{"compound": "TiMoS4", "space_group": "P-6m2, #187", "method": "GFN1-xTB (tight binding)", "remark": "doubtful: it relaxed to a cell whose proportions differ from the given one's by over 8%", "lowest q = 0 optical phonon frequency ν_opt (minus sign if imaginary) [1/cm]": 17.47}
{"compound": "Ga2AlNP2", "space_group": "Imm2, #44", "system": "pressurized to 10 GPa", "method": "DFT (PBE)", "maximum distance from P to its first-shell neighbors [Å]": 2.281, "relative volume change [%]": -8.166}
{"compound": "Mg", "space_group": "Im-3m, #229", "method": "DFT (PBE)", "remark": "doubtful", "average Fermi velocity [10⁵ m/s]": 12.77}
{"compound": "hexagonal ZrP", "space_group": "P63/mmc", "method": "DFT (PBEsol)", "remark": "without LO-TO splitting", "highest optical phonon frequency at Γ [1/cm]": 393}
{"compound": "Ba4Mn3F14", "space_group": "P-62m", "method": "PBE+U", "ΔEf [eV per atom]": -3.67}
{"compound": "ordered W0.4Mo0.6", "space_group": "C2/m, #12", "system": "+2% uniaxial deformation along [001]", "method": "DFT (r2SCAN)", "volume per atom [Å³ per atom]": 15.9}
{"compound": "ordered Hf0.5Zr0.5O2", "space_group": "C2/m, #12", "system": "C2/m configuration, 75% heteroatomic pairs", "method": "DFT (r2SCAN)", "relative energy vs. the C2/m ordering with 25% heteroatomic pairs [meV per atom]": -1.754}
{"compound": "GeVCSn", "space_group": "P-4m2", "system": "on the lattice of GeSiCSn", "method": "DFT (LDA)", "calculated bandgap energy [eV]": 0.00}
{"compound": "Ca2SbPO6", "space_group": "Fm-3m", "system": "at 12 GPa", "method": "DFT (PBE)", "volume per atom [Å³ per atom]": 11.4}
{"compound": "In2GaAlO6", "space_group": "Cm, #8", "system": "-0.8% uniaxial deformation along [010]", "method": "DFT (PBE)", "maximum distance from O to its first-shell neighbors [Å]": 2.199, "strain averaged over the two transverse directions [%]": 0.218}
{"compound": "Mg3Ag13", "space_group": "P4mm", "system": "-3% biaxial strain in the (001) plane, other dimensions held", "method": "PET-OMAD-S (machine-learned potential)", "strain-induced change in total energy [meV per atom]": 21.71, "average in-plane stress (tensile positive) [GPa]": -7.517}
{"compound": "VSnS3Se", "space_group": "P21/m, #11", "method": "PBE+D3(BJ)", "net magnetization [μB per atom]": 0.14}
{"compound": "Ni3Cu3Sn2", "space_group": "Pm, #6", "method": "PET-OMat-S (machine-learned potential)", "ΔEf [eV per atom]": -0.08}
{"compound": "ordered FeS0.5Te0.5", "system": "two-dimensional (2D) nanosheet, +2.4% in-plane uniaxial strain perpendicular to the shortest lattice vector", "method": "DFT (PBEsol)", "remark": "doubtful", "calculated bandgap energy [eV]": 0.00}
{"compound": "Ti2CSi", "space_group": "R-3m, #166", "system": "+1.5% biaxial strain parallel to (10-10)", "method": "RPBE", "volume per atom [Å³ per atom]": 13.7}
{"compound": "ordered Zr0.5Ti0.5Si", "space_group": "Pmc21, #26", "system": "+2% uniaxial deformation along [100]", "method": "DFT (PBEsol)", "electronic density of states near the Fermi level (within about 0.2 eV) [states/eV per atom]": 0.278}
{"compound": "beta-Sn3N4", "space_group": "P63/m", "method": "PBE+D3(BJ)", "remark": "doubtful", "elastic modulus C11 [GPa]": 99.70, "elastic modulus C12 [GPa]": 144.6, "elastic modulus C13 [GPa]": 65.64, "elastic modulus C33 [GPa]": 233.9, "elastic modulus C44 [GPa]": 35.33}
{"compound": "Zn4GeSi3N8", "space_group": "P-4, #81", "system": "+0.8% biaxial strain parallel to (110)", "method": "DFT (r2SCAN)", "effective mass of electrons [m₀]": 0.29}
{"compound": "AgAuSSe", "space_group": "R3m", "method": "DFT (r2SCAN)", "volume per atom [Å³ per atom]": 23.9}
{"compound": "Ba2TiRuO6", "space_group": "P4/mmm", "method": "DFT (PBEsol)", "remark": "doubtful: it includes the strain energy of another functional's geometry", "energy difference ΔE with respect to the Fm-3m phase [meV per atom]": 12.36}
{"compound": "Y2InN3", "space_group": "Immm, #71", "method": "DFT (PBE)", "remark": "without LO-TO splitting", "highest optical phonon frequency at Γ [1/cm]": 495}
{"compound": "Ga3AlN2P2", "space_group": "Cm", "system": "+0.75% shear strain between [010] and [100]", "method": "PET-MAD-S 1.6 (machine-learned potential)", "strain-induced change in total energy [meV per atom]": 0.108, "τ [GPa]": 0.329}
{"compound": "Co3Zn2O8", "space_group": "P63mc", "system": "-1% biaxial strain in the (0001) plane", "method": "DFT (PBEsol)", "volume per atom [Å³ per atom]": 9.6}
{"compound": "rock-salt InN", "system": "fixed HfN cell", "method": "DFT (PBE)", "arithmetic mean of the Voigt and Reuss shear moduli [GPa]": 128.6, "VRH-averaged elastic modulus E [GPa]": 329.3, "elastic modulus C12 [GPa]": 167.9, "elastic modulus C44 [GPa]": 132.3, "shear sound speed (polycrystalline) [km/s]": 3.761}